Compound; Space group; Case; Method; Remark; Result; lab value
cementite (Fe3C); Pnma; -; r²SCAN; -; "largest atomic moment 2.45 μB; magnetisation 2.11 T; size of the spin polarisation at Fermi level 42 %; lead of parallel spins over the best other order 130 meV per magnetic atom"; saturation magnetisation = 1.5 T
ordered ZnTe0.2Se0.8; #119; -; strained cells' stresses (r2SCAN); -; longitudinal modulus, as AMSET was given it 100 GPa; -
LiSc3O4; Pm-3m; -; r²SCAN; -; net magnetic moment 0.00 μB/atom; -
chalcopyrite magnesium silicon arsenide; -; -; r2SCAN+rVV10; -; "shear modulus 32 GPa; Young's modulus 82 GPa"; -
CuHg2BSe4; I-4; -; QSGW with the vertex; -; least direct gap by QSGW with the vertex 0.83 eV; -
SrZnCr(PO4)2; #2; -; r2SCAN+U; -; net magnetic moment 0.00 μB/atom; -
Mg2Cu3Zn; #194; -; r²SCAN; -; "plasma energy in r2SCAN 5.96 eV; resistivity at 300 K of a square wire 8 nm wide in r2SCAN 15.1 μΩ cm; phonon-limited resistivity at 77 K by Ziman's formula in r2SCAN 1.24 μΩ cm; Drude lifetime of the electrons at 300 K in r2SCAN 16.4 fs; rise of the phonon-limited resistivity with temperature at 300 K in r2SCAN 0.366 % per K; ratio of the highest to the lowest resistivity by direction 1.96"; -
La2InTe; R-3m; -; fully quasi-harmonic phonons in HSE06 (with r2SCAN's k-mesh correction); -; mean linear thermal expansion at 300 K in the full quasi-harmonic approximation by HSE06 10.4 10⁻⁶/K; -
Pb4SiS6; #9; -; AMSET (on r2SCAN's bands); -; "mobility of electrons in the photodiode 18.3 cm²/(V s); mobility of holes in the photodiode 3.9 cm²/(V s)"; -
ScGaO3; #12; temperature: 300; HSE; -; "lattice thermal conductivity in its best direction at 300 K by the Boltzmann equation in HSE06 33.06 W/(m K); mean lattice thermal conductivity with one isotope of each element at 300 K by the Boltzmann equation in HSE06 22.67 W/(m K); share of the heat-carrying phonons' scattering that is by four-phonon collisions at 300 K by the Boltzmann equation in HSE06 3.5 %; free path beyond which half of the heat is carried at 300 K by the Boltzmann equation in HSE06 69.0 nm; lattice thermal conductivity along a at 300 K by the Boltzmann equation in HSE06 15.52 W/(m K); lattice thermal conductivity along b at 300 K by the Boltzmann equation in HSE06 33.06 W/(m K)"; -
ZnAlAsS; #160; -; AMSET without the carriers' screening of phonons (r2SCAN's bands fitted to HSE06's, with spin-orbit coupling); -; "share of polar phonons in the pure crystal's scattering of electrons at 900 K 96 %; ratio of the best axis's peak power factor with electrons at 900 K by AMSET to the worst axis's at that doping 1.4; peak power factor with electrons at 900 K by AMSET along the best axis 17.0 μW/(cm K²); conductivity with 10¹⁹ electrons per cm³ at 900 K by AMSET 84 S/cm; mobility with 10¹⁹ electrons per cm³ at 900 K by AMSET 52 cm²/(V s)"; -
CeSiBO5; #144; -; HSE; -; calculated band gap 4.69 eV; -
BaTb2O4; Pnma; -; r²SCAN; 4f levels left out; calculated band gap 3.76 eV; -
Ni5O6; #12; -; Boltzmann equation in r2SCAN+U; without scattering by spins; "ratio of the best direction's lattice thermal conductivity to the worst's at 300 K by the Boltzmann equation in r2SCAN+U 1.02; lattice thermal conductivity in its worst direction at 300 K by the Boltzmann equation in r2SCAN+U 11.83 W/(m K); mean lattice thermal conductivity in r2SCAN+U at 300 K 11.98 W/(m K)"; -
MgCd3S4; P-43m; -; r2SCAN+rVV10; -; "density 4.17 g/cm³; energy above competing phases 17 meV/atom; cohesive energy 3.26 eV/atom"; -
Ho5S4; #166; -; r²SCAN; -; formation energy -1.98 eV/atom; -
trigonal iron thiogallate; -; -; r2SCAN+rVV10; -; bulk modulus 43 GPa; -
CsCl-type LiAg; Pm-3m; (210) surface; r²SCAN; -; surface energy 0.78 J/m2; -
MgAg3Sn(20-1) slab; #11; -; r²SCAN; -; surface energy 0.66 J/m2; -
TaGe2; P6222; -; GGA-PBEsol; -; calculated band gap 0.00 eV; band gap = 0 eV (C40, a metal, no gap)
CeMo2Si2C(102) slab; #123; -; r²SCAN; -; surface energy 1.96 J/m2; -
Sc3Pt2; P-3m1; -; r2SCAN+rVV10; -; bulk modulus 121 GPa; -
La6WO12; #148; temperature: 300, mass of: W, mass: 92.9; Boltzmann equation in PET-MAD, on a structure that the potential relaxed and DFT didn't, with W's mass set to 92.9; -; "share of the lattice thermal conductivity that is tunnelling between modes at 300 K by the Boltzmann equation in a learned potential, with one element's mass changed 16.37 %; share of the heat-carrying phonons' scattering that is by four-phonon collisions at 300 K by the Boltzmann equation in a learned potential, with one element's mass changed 3.9 %; free path beyond which half of the heat is carried at 300 K by the Boltzmann equation in a learned potential, with one element's mass changed 29.2 nm; lattice thermal conductivity along a at 300 K by the Boltzmann equation in a learned potential, with one element's mass changed 2.50 W/(m K); lattice thermal conductivity along b at 300 K by the Boltzmann equation in a learned potential, with one element's mass changed 2.50 W/(m K); lattice thermal conductivity along c at 300 K by the Boltzmann equation in a learned potential, with one element's mass changed 3.14 W/(m K)"; -
CaGa2Te4; I422; -; r²SCAN; -; volume 31.7 Å³/atom; -
Ti3ON; R3c; -; linear response in r2SCAN; -; electron-phonon coupling λ 0.67; -
magnesium hafnate; #161; -; r²SCAN; -; "shear modulus 98 GPa; Young's modulus 247 GPa"; -
Sr8Ni; #225; -; r²SCAN; -; formation energy 0.00 eV/atom; -
Li2SiOS2; #36; -; HSE06+D3; -; net magnetic moment 0.00 μB/atom; -
Li2Ni3Zn4; #164; -; r²SCAN; -; volume 12.1 Å³/atom; -
PtRhTe3; #166; -; r2SCAN+D4; -; "density 9.56 g/cm³; energy above competing phases 35 meV/atom; states at Fermi level 0.52 per eV per atom"; -
δ-strontium metasilicate; -; temperature: 300; Boltzmann equation in the hybrid HSE06; -; "mean lattice thermal conductivity at 300 K by the Boltzmann equation in HSE06 2.19 W/(m K); lattice thermal conductivity in its worst direction at 300 K by the Boltzmann equation in HSE06 1.72 W/(m K); ratio of the best direction's lattice thermal conductivity to the worst's at 300 K by the Boltzmann equation in HSE06 1.66; mean width of the phonons, as a share of their frequency, at 300 K by the Boltzmann equation in HSE06 2.33 %; share of the lattice thermal conductivity that is tunnelling between modes at 300 K by the Boltzmann equation in HSE06 14.45 %"; -
cubic perovskite KPaO3; -; -; a photodiode's simulation (drift-diffusion, with HSE06's gap and AMSET on r2SCAN's bands); -; "bandwidth-efficiency product 0.00 GHz; quantum efficiency at 266 nm 0.00 %"; -